First-principles data

crystal; case; method; remark; energy of the initial state relative to the neutral passivated site alone and NH3 in the gas [eV]
interfacial Si dangling bond (O₂Si back-bonds) at the Si(110)/SiO2 interface; 1.4 Å into the amorphous SiO2 from interface 1, total charge 0, reaction: Si-H + NH3 → Si-NH2 + H2; r2SCAN; "one path at one site in one model; an end point may not be fully relaxed; the path dips below its start; not checked against measurements"; 0.85
a Ge dangling bond (backed by two Si and one Ge) near the interface of SiO2 on relaxed Si0.5Ge0.5(001); 0.5 Å into the Si0.5Ge0.5 from interface 2, total charge 0, reaction: Ge-H + NH3 → Ge-NH2 + H2; RPBE; "one path at one site in one model; an end point may not be fully relaxed; the path dips below its start; not checked against measurements"; 0.69